DFT results

crystal  system  method  result
gaseous InF3(OMe2)⁻  doublet, in loosely held pieces, anion of: (dimethyl ether)trifluoroindium  ωB97X-D3(BJ)  shortest In-F distance 2.025 Å; In-O distance 4.602 Å
gaseous InF3(NCMe)⁻  doublet, in loosely held pieces, anion of: (acetonitrile)trifluoroindium  ωB97X-D3(BJ)  shortest In-F distance 2.025 Å; In-N distance 6.103 Å
gaseous InF3(thf)⁻  doublet, in loosely held pieces, anion of: trifluoro(tetrahydrofuran)indium  ωB97X-D3(BJ)  shortest In-F distance 2.024 Å; In-O distance 5.246 Å